Calculated properties

Q: What does LDA give for the (101) surface plane of Ti4VGe3 [#140] (11.1 Å film)?
A: The work function is 3.95 eV.

Task: estimate the GGA-PBEsol result for the (110) surface plane of NiZnAl4 [#141] (4.1 Å film).
Answer: work function 4.41 eV

Task: estimate the HSE result for the (10-10) surface plane of Hf2Ni4ZnGa [#164] (10.5 Å film).
Answer: work function 3.76 eV

Task: estimate the r²SCAN result for the (110) surface plane of Sc4AsSe4 [#87] (18.0 Å film).
Answer: work function 3.72 eV

Task: estimate the WC result for the (001) surface plane of MnSbTe [#14] (8.9 Å film) (remark: doubtful).
Answer: work function 4.63 eV

Q: What does HSE give for the (100) surface plane of Pt2Sn [#139] (3.9 Å film)?
A: The work function is 4.83 eV.

Task: estimate the GGA-PBEsol result for the (010) surface plane of La2RuFeSi4 [#38] (10.5 Å film).
Answer: work function 3.79 eV

Q: What does MS1 give for the (10-10) surface plane of CaCuAs [#189] (17.5 Å film) (remark: doubtful)?
A: The work function is 2.26 eV.